{"formula": "NaMn₂CrF₈", "sg": "No. 65", "xc": "r²SCAN+U shifted to the HSE06 gap", "real part of the refractive index for E ∥ a at 589 nm": 1.55, "index of refraction along b at a wavelength of 589 nm": 1.52, "index of refraction for c-polarized light (589 nm)": 1.54}